[HSE06] Tl3CaCu2F9 in P-3m1: calculated band gap = 3.38 eV
[HSE06] Ba2Al2Sb3 in C2/m: calculated band gap = 0.00 eV
[r²SCAN+rVV10] ReNCl4 in I4: calculated band gap = 1.14 eV
[HSE06] La6SnTe5 in C2/m: calculated band gap = 0.00 eV
[HSE06] Na₃In₃HfS₈ in No. 166: calculated band gap = 2.38 eV
[r2SCAN] CsNaTc₂O₈ in No. 166: calculated band gap = 3.91 eV
[HSE06] LaPtAlSi₂ in No. 107: calculated band gap = 0.00 eV
[r²SCAN+rVV10] Sr₂Ag₄GeSb₃ in No. 115: calculated band gap = 0.00 eV